| crystal | symmetry | system | functional | remark | result |
|---|---|---|---|---|---|
| HZO | Pc | complex formed by yttrium substituting for hafnium and yttrium substituting for zirconium (Y_Hf–Y_Zr), polar orthorhombic phase, Hf and Zr in alternate (001) planes, charge 0, atom: Y with 8 O at 2.15 to 3.03 Å, part of the defect | DFT (r2SCAN) | - | ground-state partial charge on yttrium from Bader analysis 2.24 e |
| cubic Y2O3 | Ia-3 | Al on Y's site next to N on O's site, charge -1, on the Y site with 6 O at 2.25 to 2.33 Å | DFT (r2SCAN) | - | QTAIM charge of a single Y atom 3.0 Å away from the defect centre 2.15 e; QTAIM charge of a single Y atom 3.6 Å away from the defect centre 2.19 e; average net Bader charge of 2 oxygen atoms at a distance of 3.6 Å from the defect centre -1.47 e; QTAIM charge of a single O atom 3.8 Å away from the defect centre -1.47 e; QTAIM charge of a single Y atom 3.8 Å away from the defect centre 2.19 e; QTAIM charge of a single Y atom 3.9 Å away from the defect centre 2.20 e |
| added Y atom in a-W₄N | - | largest interstitial voids as initial sites, relaxed, arithmetic mean over sites | DFT (r2SCAN) | a learned potential made the glass | Bader charge of Y at rest 1.60 e; volume assigned to yttrium at rest by Bader partitioning of the charge density 13.2 Å3; magnetic moment of Y at rest 0 μB; d_NN of Y at its relaxed site 2.31 angstrom |
| added Y atom in a-Ru₄₆W₂₈N₂₆ | - | largest interstitial voids as initial sites, relaxed, arithmetic mean over sites | DFT (r2SCAN) | a learned potential made the glass | net atomic charge of Y from Bader analysis, saddle point of the easiest hop 1.82 e; V_Bader(Y) at the lowest-barrier saddle point 13.0 Å3; magnetic moment on Y at the transition state for the lowest-energy-barrier hop 0 μB; distance between Y and the closest neighboring atom at the saddle point of the lowest-barrier jump 2.27 angstrom |
| OsAl | Pm3̄m | yttrium diffusion by exchange with a vacancy, replacing osmium, with an osmium-site vacancy as its partner | DFT (r2SCAN) | - | yttrium Bader net charge in the minimum-energy state 1.37 e; magnetic moment of Y in the lowest-energy state 0 μB; ΔV_rel (ground state) 13.0 Å3; minimum Y-Al distance in the ground state 2.80 angstrom; minimum Y-Os distance in the ground state 2.94 angstrom |
| niobium nitride | P6̄m2 | yttrium substituting for niobium (Y_Nb) | DFT (r2SCAN) | - | q_Bader(Y) 1.66 e; magnetic moment on the Y atom 0.13 μB; relaxation volume 5.6 Å3; nearest Y–N separation 2.33 angstrom; nearest Y–Nb separation 2.89 angstrom |
| Ta₅N₆ | P6₃/mcm | yttrium substituting for tantalum (Y_Ta), energetically preferred site among the inequivalent ones | DFT (r2SCAN) | - | q_Bader(Y) 1.92 e; magnetic moment on the Y atom 0 μB; relaxation volume 7.2 Å3; nearest Y–N separation 2.24 angstrom |
| scandium trialuminide | Pm3̄m | yttrium substituting for scandium (Y_Sc) | DFT (r2SCAN) | - | q_Bader(Y) 1.16 e; magnetic moment on the Y atom 0 μB; nearest Y–Al separation 2.94 angstrom |
| palladium silicide | P6̄2m | yttrium substituting for palladium (Y_Pd), energetically preferred site among the inequivalent ones | DFT (r2SCAN) | - | q_Bader(Y) 1.74 e; magnetic moment on the Y atom 0 μB; relaxation volume 11.8 Å3; nearest Y–Pd separation 2.81 angstrom; nearest Y–Si separation 2.92 angstrom |